First-principles data

## ZrPtGe (P63mc), (11-20) surface plane, 4.3 Å thick layer
r2SCAN results
γ_surf: 1.70 J m⁻²

## Sc2Rh4ZnSn (R-3m), (10-10) surface plane, 5.1 Å thick layer
vdW-DF results
E_vac − EF: 3.55 eV

## Zr4CuSe4S4 (F-43m)
SevenNet-l3i5 (machine-learned potential) results
E_form: -1.31 eV atom⁻¹

## La2Ni3CuAs4 (P-4m2), Li on the Cu site, 1 out of 4
PBEsol results
electronic density of states near the Fermi level (within about 0.4 eV): 0.380 states/eV per atom

## NiCr2O4 (I41/amd), Al on the Ni site, 1 out of 4
PBEsol results
remark: doubtful
a: 5.811 Å
c-axis lattice parameter: 8.260 Å
mean distance between the dopant and its 4 nearest neighbours: 1.814 Å
per-atom volume change ΔV/V0: 0.774 %

## MAX-phase Nb2GaC, As on the Ga site, 1 out of 8
LDA results
electronic density of states near the Fermi level (within about 0.4 eV): 0.443 states/eV per atom

## Si5CGe4 (Cm)
r2SCAN results
electronic density of states near the Fermi level (within about 0.4 eV): 0.043 states/eV per atom

## Ni3Si (Pm-3m)
HISS results
electronic density of states near the Fermi level (within about 0.4 eV): 0.403 states/eV per atom

## CaSc4Se5 (C2/m), Y on the Sc site (site 1 of 2), 1 out of 12
r2SCAN results
electronic density of states near the Fermi level (within about 0.4 eV): 0.472 states/eV per atom

## PdAl2 (Fm-3m), Zr substituting for Al, 1 in 16
r2SCAN results
electronic density of states near the Fermi level (within about 0.4 eV): 0.414 states/eV per atom

## Ag2Cu4Al (R3m), (11-20) surface plane, 6.8 Å thick layer
PBEsol results
remark: doubtful
electronic density of states near the Fermi level (within about 0.2 eV): 0.197 states/eV per atom

## Rh3Al (I4/mmm), (100) surface plane, 3.8 Å thick layer
LDA results
electronic density of states near the Fermi level (within about 0.2 eV): 1.617 states/eV per atom

## Fr2WOCl5 (I4mm), S on the O site, 1 out of 4
LDA results
remark: doubtful: it includes the strain energy of another functional's geometry
substitution energy E_sub: 2.65 eV

## TiMnIrGe (F-43m), (110) surface plane, 6.3 Å thick layer
PBEsol results
E_vac − EF: 4.56 eV

## Nb5WC2N4 (P3m1), neutral C vacancy (next to 6 Nb), 48-atom cell
HSE06 results
electronic density of states near the Fermi level (within about 0.4 eV): 0.199 states/eV per atom

## Hf6ZrC3N4 (C2/m), neutral N vacancy defect (next to 3 Hf and 3 Zr), periodic cell with 42 atoms
PBEsol results
electronic density of states near the Fermi level (within about 0.4 eV): 0.231 states/eV per atom